## rhombohedral CeScN$_2$ in R-3m
r2SCAN results
G: 104 GPa
Young's modulus of elasticity: 258 GPa

## orthorhombic LuRhS$_3$ in Pnma
r2SCAN results
G: 43 GPa
Young's modulus of elasticity: 113 GPa

## EuPd2Si2 in I4/mmm
r2SCAN results
G: 52 GPa
Young's modulus of elasticity: 135 GPa

## ZrBH in P63/mmc
PBE results
G: 130 GPa
Young's modulus of elasticity: 315 GPa

## monoclinic NaLuS$_2$ in C2/m
r2SCAN results
G: 42 GPa
Young's modulus of elasticity: 102 GPa

## rhombohedral CuRhF$_6$ in R-3
r2SCAN results
G: 38 GPa
Young's modulus of elasticity: 93 GPa

## tetragonal LaRu$_2$As$_2$ in I4/mmm
r2SCAN results
G: 56 GPa
Young's modulus of elasticity: 144 GPa

## orthorhombic RbNbV$_2$O$_8$ in Pnma
r2SCAN+rVV10 results
G: 31 GPa
Young's modulus of elasticity: 72 GPa

## orthorhombic LuCo$_2$InO$_6$ in Pmc2$_1$
r2SCAN results
G: 108 GPa
Young's modulus of elasticity: 279 GPa

## rhombohedral TlTa(BO$_3$)$_2$ in R-3c
r2SCAN results
G: 34 GPa
Young's modulus of elasticity: 87 GPa

## tetragonal RhPdBi$_4$ in P4/mmm
r2SCAN results
G: 19 GPa
Young's modulus of elasticity: 52 GPa

## rhombohedral Rb$_3$Au$_3$As$_2$ in R-3m
r2SCAN+rVV10 results
G: 10 GPa
Young's modulus of elasticity: 27 GPa

## monoclinic Ni3ZnB2 in C2/m
r2SCAN results
G: 95 GPa
Young's modulus of elasticity: 249 GPa

## hexagonal ScHf$_2$B$_6$ in P6$_3$/mmc
r2SCAN results
G: 244 GPa
Young's modulus of elasticity: 545 GPa

## Hf3Au2 in P4/nmm
r2SCAN results
G: 60 GPa
Young's modulus of elasticity: 157 GPa

## full-Heusler Fe$_2$TiSi
r2SCAN results
G: 171 GPa
Young's modulus of elasticity: 419 GPa